First-principles data

[HSE06+D3(BJ)] orthorhombic PF3 [No. 40], at a pressure of 2 GPa: lowest optical phonon at the zone centre (negative if imaginary) = 58.84 cm⁻¹